Task: estimate the DFT-HSE06 result for the Hg_Ge defect in rutile germanium dioxide (P42/mnm) (charge -1, spin 1/2, about D2h symmetry, nucleus: Ge with 6 O at 1.83 to 1.94 Å, 2.93 Å from the atom with the most spin, mean of 2 alike).
Answer: nuclear quadrupole coupling constant C_Q of ⁷³Ge -30.6 MHz, η 0.16, Voronoi spin population of the atom -0.002 electrons, s-orbital spin population in the atom's PAW sphere -0.003 electrons, PAW-sphere p spin population of the atom -0.001 electrons and d-orbital spin population in the atom's PAW sphere -0.001 electrons